Simulation summary

Q: What does LAK on r2SCAN geometries give for a Zn atom (bonded to 4 O; 3.84 Å from the defect) at an O vacancy (charge 0; the missing O was bonded to 2 In, 1 Ga and 1 Zn; nearest metals Ga at 1.6 Å, In at 1.9 Å, Zn at 2.0 Å, In at 2.3 Å and In at 3.6 Å) in amorphous InGaZnO4 (cooled at 270 K/ps) (remark: such values missed their lab check; a learned potential made the glass)?
A: The ⁶⁷Zn quadrupolar coupling constant C_Q is 24.6 MHz.